First-principles data

Task: estimate the r2SCAN with semicore states result for an O atom (bonded to 2 In and 2 Zn at 1.94 to 2.20 Å) in amorphous InGaZnO4 generated with a cooling rate of 3 K/ps (quenched structure 2, no defects) (remark: such values missed their lab check; a learned potential made the glass).
Answer: quadrupole coupling C_Q of ¹⁷O -2.62 MHz